Computed values

GaB5N5P (Amm2, orthorhombic); PBE+D3(BJ) (remark: doubtful); hole mass (harmonic mean over directions): 0.426 m_e
K2TaNbO6 (P4mm), +0.8% biaxial strain in the (001) plane; GGA-PBE (remark: doubtful); hole mass (harmonic mean over directions): 1.536 m_e
TiO2 (Fd-3m, cubic), (001) biaxial strain, ε = +2.4%; GGA-PBEsol (remark: doubtful); hole mass (harmonic mean over directions): 1.253 m_e; vs measured: unstrained TiO2 (anatase, I41/amd): hole mass 0.8 m_e (298 K)
GeSi2C3 (P6_3mc, hexagonal), (11-20) biaxial strain, ε = -1.6%; GLLB-SC; hole mass (harmonic mean over directions): 0.607 m_e
ordered YSc0.5In0.5N2 (R3m, rhombohedral); GGA-PBEsol; hole mass (harmonic mean over directions): 0.424 m_e
tetragonal SrZrO3; r²SCAN (remark: doubtful); hole mass (harmonic mean over directions): 2.453 m_e
CsO (Immm, orthorhombic), ε_[001] = +1%, uniaxial; WC; hole mass (harmonic mean over directions): 1.526 m_e
ordered Cd0.5Zn0.5S (Pm, monoclinic), (001) biaxial strain, ε = +1.5%; GGA-PBEsol; hole mass (harmonic mean over directions): 0.345 m_e; energy relative to the unstrained cell: 3.261 meV/atom; mean in-plane stress, positive in tension: 1.743 GPa
YAlO3 (Imma, orthorhombic), ε_[100] = -0.75%, uniaxial; r²SCAN (remark: doubtful); hole mass (harmonic mean over directions): 0.997 m_e
ordered Zn0.5Cd0.5SnO3 (R3, rhombohedral); PBE+D3(BJ); hole mass (harmonic mean over directions): 2.641 m_e
ordered ZnSn0.5Si0.25Ge0.25O3 (R3, rhombohedral); r²SCAN; hole mass (harmonic mean over directions): 2.411 m_e
BaPbAsBr (Pmm2, orthorhombic); TPSS (remark: doubtful); hole mass (harmonic mean over directions): 0.974 m_e
rhombohedral BiFeO3 (R3c), +1.5% biaxial strain in the (0001) plane; GGA-PBE (remark: doubtful: the k-points may have missed a band edge, or a crossing of bands); hole mass (harmonic mean over directions): 3.772 m_e
Cu2ScAlO4 (C2/m, monoclinic), in the unit cell of Cu2InAlO4; PBE+U (remark: doubtful); hole mass (harmonic mean over directions): 4.292 m_e
LuAl3O6 (R3, rhombohedral), +2.25% biaxial strain in (11-20), no Poisson relaxation; PBE+D3 (remark: doubtful); hole mass (harmonic mean over directions): 2.499 m_e
YGa3InN5 (Imm2, orthorhombic); SCAN; hole mass (harmonic mean over directions): 0.536 m_e
ordered GaP0.375As0.625 (R3m, rhombohedral); GGA-PBEsol; hole mass (harmonic mean over directions): 0.140 m_e
Na3As-type Na3Sb, (0001) biaxial strain, ε = +0.75%; GGA-PBEsol; hole mass (harmonic mean over directions): 0.180 m_e; energy relative to the unstrained cell: 0.103 meV/atom; mean in-plane stress, positive in tension: 0.427 GPa
FeTaO4 (F222, orthorhombic); GGA-PBEsol (remark: doubtful); hole mass (harmonic mean over directions): 1.279 m_e
LaSO (Cmce, orthorhombic), ε_[100] = -1.5%, uniaxial; PBEsol+D3(BJ) (remark: doubtful); hole mass (harmonic mean over directions): 0.973 m_e
AuInCl4 (C2/m, monoclinic); LDA (VWN) (remark: doubtful); hole mass (harmonic mean over directions): 3.278 m_e
ordered Ga0.5Al0.5As (P3m1, trigonal); PBE+D3(BJ); hole mass (harmonic mean over directions): 0.170 m_e
GeO2 (Cc, monoclinic), (001) biaxial strain, ε = -0.75%; GGA-PBE (remark: doubtful); hole mass (harmonic mean over directions): 4.828 m_e
half-Heusler TaFeSb, ε_[110] = +1.5%, uniaxial; LDA (remark: doubtful); hole mass (harmonic mean over directions): 0.948 m_e